First-principles data

When an O atom (bonded to 3 In and 1 Ga at 2.11 to 2.23 Å) in amorphous InGaZnO_x (In/Ga/Zn molar ratio 3/2/1) (defect-free, melt-quenched sample 7) is calculated with DFT (r2SCAN) (remark: such values missed their lab check; a learned potential made the glass), the ¹⁷O quadrupole coupling C_Q (eQV_zz/h) is -3.01 MHz and the electric field gradient asymmetry parameter is 0.77.

We ran DFT (r2SCAN) on an O atom (bonded to 1 Ga and 3 Zn at 1.90 to 2.22 Å) in amorphous InGaZnO_x (In/Ga/Zn molar ratio 1/3/6) (defect-free, melt-quenched sample 7) (remark: such values missed their lab check; a learned potential made the glass) and found that its ¹⁷O quadrupole coupling C_Q (eQV_zz/h) is -3.09 MHz and its electric field gradient asymmetry parameter is 0.72.

When an O atom (neighbours Ga at 1.81 Å (which has 4 O), In at 2.10 Å (6 O), In at 2.27 Å (5 O); 3.37 Å from the defect) at an O vacancy (charge 0; the missing O was bonded to 4 In; nearest metals In at 1.8 Å, In at 1.9 Å, In at 1.9 Å, In at 3.6 Å and In at 3.7 Å) in amorphous InGaZnO_x (In/Ga/Zn molar ratio 5/1/3) is calculated with HSE06 on r2SCAN geometries (remark: such values missed their lab check; a learned potential made the glass), the ¹⁷O quadrupole coupling C_Q (eQV_zz/h) is 5.86 MHz and the electric field gradient asymmetry parameter is 0.58.

When an O atom (bonded to 3 In at 2.05 to 2.15 Å) (the higher in coupling of 2 such) in non-crystalline In2O3 (defect-free, melt-quenched sample 7) is calculated with DFT (r2SCAN) (remark: such values missed their lab check; a learned potential made the glass), the ¹⁷O quadrupole coupling C_Q (eQV_zz/h) is 5.45 MHz and the electric field gradient asymmetry parameter is 0.83.

We ran LAK on r2SCAN geometries on an O atom (bonded to 4 In; 3.88 Å from the defect) at interstitial H (charge -1; as a hydroxyl; nearest metals Zn at 2.5 Å, Zn at 2.6 Å, In at 2.7 Å, In at 2.7 Å and In at 2.8 Å) in amorphous indium-zinc oxide (5:1 In:Zn) (remark: such values missed their lab check; a learned potential made the glass; it may ionize in a larger cell; metals trap two of the electrons, and in HSE06 such forms are almost never as stable as charge +1) and found that its ¹⁷O quadrupole coupling C_Q (eQV_zz/h) is -1.40 MHz.

When an O atom (bonded to 2 In and 2 Zn; 3.67 Å from the defect) at an O vacancy holding two H (charge +2; as one H on metal and a hydroxyl; the missing O was bonded to 3 In and 1 Zn; nearest metals Zn at 1.7 Å, In at 2.0 Å, In at 2.6 Å, In at 3.0 Å and In at 3.6 Å) in amorphous In-Zn oxide (In:Zn = 1:3) is calculated with HSE06 on r2SCAN geometries (remark: such values missed their lab check; a learned potential made the glass), the ¹⁷O quadrupole coupling C_Q (eQV_zz/h) is 2.77 MHz.

When an O atom (bonded to 1 In and 3 Zn at 1.97 to 2.10 Å) in amorphous indium-zinc oxide (1:2 In:Zn) (defect-free, melt-quenched sample 5) is calculated with DFT (r2SCAN) (remark: such values missed their lab check; a learned potential made the glass), the ¹⁷O quadrupole coupling C_Q (eQV_zz/h) is -1.61 MHz and the electric field gradient asymmetry parameter is 0.42.

We ran HSE06 on r2SCAN geometries on an O atom (bonded to 2 In and 2 Zn at 1.91 to 2.42 Å) in amorphous indium-zinc oxide (1:1 In:Zn) (defect-free, melt-quenched sample 7) (remark: such values missed their lab check; a learned potential made the glass) and found that its ¹⁷O quadrupole coupling C_Q (eQV_zz/h) is 2.63 MHz.

We ran HSE06 on r2SCAN geometries on an O atom (bonded to 1 In, 2 Ga and 1 Zn at 1.99 to 2.18 Å) in amorphous InGaZnO_x (In/Ga/Zn molar ratio 2/3/1) (defect-free, melt-quenched sample 7) (remark: such values missed their lab check; a learned potential made the glass) and found that its ¹⁷O quadrupole coupling C_Q (eQV_zz/h) is 3.64 MHz.

When an O atom (bonded to 4 In and 1 Zn; to 3 In and 1 Zn without the defect; 2.88 Å from the defect) at an O vacancy (charge +2; the missing O was bonded to 2 In and 1 Zn; nearest metals Zn at 2.2 Å, In at 2.3 Å, In at 2.4 Å, Zn at 2.7 Å and In at 3.0 Å) in amorphous InGaZnO_x (In/Ga/Zn molar ratio 3/1/2) is calculated with DFT (r2SCAN) (remark: such values missed their lab check; a learned potential made the glass; includes a lasting rearrangement of the glass), the ¹⁷O quadrupole coupling C_Q (eQV_zz/h) is 2.12 MHz and the electric field gradient asymmetry parameter is 0.22.

We ran HSE06 on r2SCAN geometries on an O atom (bonded to 4 Zn; 2.80 Å from the defect) at an O vacancy (charge +2; the missing O was bonded to 1 Ga and 2 Zn; nearest metals Zn at 1.8 Å, Zn at 1.8 Å, Ga at 2.9 Å, Zn at 3.1 Å and Zn at 3.5 Å) in amorphous gallium-zinc oxide (1:5 Ga:Zn) (remark: such values missed their lab check; a learned potential made the glass) and found that its ¹⁷O quadrupole coupling C_Q (eQV_zz/h) is -2.55 MHz.

We ran DFT (r2SCAN) on an O atom (bonded to 2 In and 2 Zn; 2.28 Å from the defect) at an O vacancy holding two H (charge 0; as two H on metals; the missing O was bonded to 1 In, 1 Ga and 2 Zn; nearest metals Ga at 1.8 Å, Zn at 2.1 Å, In at 2.4 Å, Zn at 2.6 Å and Ga at 3.3 Å) in amorphous In-Ga-Zn oxide (In:Ga:Zn = 1:1:4) (remark: such values missed their lab check; a learned potential made the glass) and found that its ¹⁷O quadrupole coupling C_Q (eQV_zz/h) is 2.36 MHz and its electric field gradient asymmetry parameter is 0.56.